{"compound": "splitting of a free MnI2 molecule into neutral MnI and I fragments", "method": "B2GP-PLYP-D3(BJ)//ωB97X-D3(BJ)", "remark": "not checked against measurements", "D_0 [eV]": 3.25}
{"compound": "zinc-blende gallium phosphide", "space_group": "No. 216", "system": "Ga monovacancy (V_Ga), in its lowest form at each charge", "method": "r²SCAN", "remark": "not checked against measurements", "(-2/-3) defect level above the top of the valence band [eV]": 0.90, "pressure dependence of the (-2/-3) level above EV, d(ET − EV)/dP [meV/GPa]": -4, "pressure derivative of the (-2/-3) level depth below the conduction-band minimum [meV/GPa]": -15}
{"compound": "gaseous (hexafluoroacetylacetonato)(vinyltrimethylsilane)copper (Cu(hfac)(vtms))", "system": "Si atom (bonded to 4 C), isolated molecule", "method": "PBEsol ΔSCF on r2SCAN+rVV10 geometries", "remark": "its lab check passed, but lacked some of these elements", "Si 2p3/2 core-electron binding energy (CEBE) relative to vacuum after calibration to a single measured line [eV]": 105.99, "Si 2p3/2 BE shift from Si with 4 bonded H neighbors in SiH4 vapor [eV]": -1.11}
{"compound": "a-HfO2 surface, no adsorbates", "system": "etch step *OH + *OH → *O + H2O(g) (H2O forming from OH and a neighbouring OH; once the site has reacted with 2 HBr), 1.19 nm² cell", "method": "RPBE//r2SCAN+rVV10", "remark": "not checked against measurements; one patch of a glass that a learned potential made; the initial surface may have a lower form", "reaction energy with the separated products as the final state [eV]": 1.11, "ΔE_rxn (to adsorbed products) [eV]": 0.42}
{"compound": "Si(110) with one H on each top Si atom", "system": "etch step (*Si)SiF3 + F(g) → *Si• + SiF4(g) (F• breaking the last Si-Si back bond; once the site has reacted with 2 HF), 1.25 nm² cell", "method": "rev-vdW-DF2//r2SCAN+rVV10", "remark": "r2SCAN+rVV10 missed its lab check on barriers; no saddle was found; semilocal DFT tends to lower or remove radicals' barriers", "overall barrier including desorption (largest rise from any state to a later one) [eV]": 0.20}
{"compound": "gaseous In(acac)3", "system": "name: tris(acetylacetonato)indium", "method": "ωB97X-D3(BJ)", "Hirshfeld partial charge on indium [e]": 0.67, "Hirshfeld charge on each acetylacetonato ligand [e]": -0.23}
{"compound": "amorphous SiO2 with 4.1 OH/nm²", "system": "band of the bend of OH bonded to Si (mixed with the Si-O stretch of OH bonded to Si; the lower in wavenumber of 2 such; 2 modes per cell) at the reacting site before the step O-H* + O-HfCl3* → (O)2HfCl2* + HCl (earlier: HfCl4 binds at O-H and loses Cl as HCl), 1.5 nm² cell", "method": "GGA-PBEsol", "remark": "not checked against measurements; one small patch, and a learned potential made the glass; rough, from few k-points", "absolute IR intensity A per cell (E ∥ surface, both directions summed) [km/mol]": 590}
{"compound": "the aqueous cleavage of the Si-O bond of Si(OH)3-OZr(OH)3 (a cluster model of a silicate of Zr) by HF2⁻", "system": "3 further explicit waters, etchant at 1 mol/L, associative path", "method": "ωB97M-V/SMD//B3LYP-D4", "remark": "this method missed its lab check; includes the metal's uptake of water; the metal may hold too few waters; forms with a further bridge, which can be much lower, were left out", "electronic energy change on forming the reactant complex from the isolated reactants [kJ/mol]": -143.1, "electronic energy change from the separated reactants to the first transition state (forming the Si-F bond) [kJ/mol]": -112.4, "electronic energy change from the separated reactants to the first intermediate (adduct) [kJ/mol]": -121.5, "electronic energy of TS2 (H transfer) relative to the separated reactants [kJ/mol]": -94.1, "electronic energy change on forming the second intermediate (an adduct) from the isolated reactants [kJ/mol]": -119.2, "ΔEel of the Si–O bond-breaking transition state TS3 vs. separated reactants [kJ/mol]": -108.7}
{"compound": "amorphous Al2O3 with 7.2 OH per nm²", "system": "reaction [C4H9O3P]H* + MoOCl4 → [C4H9O3P]MoOCl3* + HCl at a full inhibitor layer of butylphosphonic acid (bound by BuPO3H2 + OH* → PC4H10O3* + H2O; 5.4 per nm²), less one molecule per cell,, 1.11 nm² cell, gas at 10 Pa", "method": "transition-state theory on r2SCAN+rVV10", "remark": "not checked against measurements; a chelated product may be lower; one patch of a glass that a learned potential made; the reference layer relaxed to a lower form; the slab has a lower form; with estimated vibrations", "base-10 logarithm of the per-site net rate in s⁻¹ at 250 °C, assuming no competing reactions": -3.1, "base-10 logarithm of the per-site net rate in s⁻¹ at 400 °C, assuming no competing reactions": -2.6, "base-10 logarithm of the per-site net rate in s⁻¹ at 550 °C, assuming no competing reactions": -2.2}
{"compound": "the 180° domain wall on (010) in polar orthorhombic (Pca21) Hf0.5Zr0.5O2", "system": "with the tetragonal pattern reversed and the polar layers in register, which is locally Pbca, cations ordered in planes that alternate along c, at -2% biaxial strain across the polar axis", "method": "HSE06 on r2SCAN+rVV10 geometries", "remark": "not checked against measurements", "wall energy [mJ/m²]": -50.5, "coherent wall-motion barrier per step with O passing through the cation plane [mJ/m²]": 216.9}
{"compound": "β-silicon nitride", "system": "Ta at the Si position (Ta_Si), net spin 0 μB at charge -1 and 1 μB at charge -2", "method": "HISS", "remark": "the spin is unsure; such values missed their lab check", "Franck–Condon relaxation energy in charge state -1 after a vertical transition from charge state -2 [eV]": 0.82, "Huang–Rhys factor for lattice relaxation after the charge-state change -2 → -1, evaluated in charge state -1": 17, "effective phonon frequency ħΩ for charge state -1 in the -1/-2 configuration coordinate diagram [meV]": 40, "Franck–Condon relaxation energy in charge state -2 after a vertical transition from charge state -1 [eV]": 0.80, "Huang–Rhys factor for lattice relaxation after the charge-state change -1 → -2, evaluated in charge state -2": 16, "effective phonon frequency ħΩ for charge state -2 in the -1/-2 configuration coordinate diagram [meV]": 41}
{"compound": "Al0.25Ga0.75N with SiO2 films on its polar faces", "system": "Ga atom (bonded to 4 N at 1.92 to 1.95 Å; 1.4 Å into the Al0.25Ga0.75N from the interface at the N face (000-1) of Al0.25Ga0.75N) in a stack", "method": "HSE06 ΔSCF", "remark": "atoms' shifts narrowly missed their lab check; one small model of the interface", "Ga 2p chemical shift from the average binding energy in the bulk-like region of the Al0.25Ga0.75N [eV]": 0.32}